Computed values

Q: What does anisotropic Eliashberg theory in PBEsol give for PtMoS in P4/nmm?
A: The anisotropic Eliashberg Tc is 0.2 K.

Task: estimate the anisotropic Eliashberg theory in PBEsol result for MgRh6BeP3 in P-6m2.
Answer: anisotropic Eliashberg Tc 0.1 K

Q: What does anisotropic Eliashberg theory in PBEsol give for trigonal CuPSe3 in P-31m, trigonal?
A: The anisotropic Eliashberg Tc is 6.3 K.

Q: What does anisotropic Eliashberg theory in PBEsol give for orthorhombic HfTi2N3 in Immm, orthorhombic?
A: The anisotropic Eliashberg Tc is 8.4 K.

Q: What does anisotropic Eliashberg theory in PBEsol give for rock-salt LaO in Fm-3m?
A: The anisotropic Eliashberg Tc is 2.8 K.

Task: estimate the anisotropic Eliashberg theory in PBEsol result for rhombohedral Ti2CN in R-3m, rhombohedral.
Answer: anisotropic Eliashberg Tc 1.6 K

Q: What does anisotropic Eliashberg theory in PBEsol give for tetragonal SrAg2Si2 in I4/mmm, tetragonal?
A: The anisotropic Eliashberg Tc is 0.0 K.

Task: estimate the anisotropic Eliashberg theory in PBEsol result for BaAgSn3 in I4mm.
Answer: anisotropic Eliashberg Tc 0.0 K